Simulation summary

## H/Si(110) at a coverage of one H on every top-layer Si atom, etch step (*Si)(*SiH)SiCl2 + Cl2(g) → (*SiH)SiCl3 + *SiCl (Cl2 breaking the Si-Si back bond; once the site has reacted with 1 HCl), periodic slab with a lateral area of 1.25 nm²
r2SCAN+rVV10 results
Si-Cl distance at the transition state (a bond that the reaction forms, shorter of two): 3.64 Å
Si-Cl distance at the transition state (a bond that the reaction forms, longer of two): 4.38 Å
TS bond distance of the Cl–Cl bond cleaved in the reaction: 2.02 angstrom
TS bond distance of the Si–Si bond cleaved in the reaction: 2.69 angstrom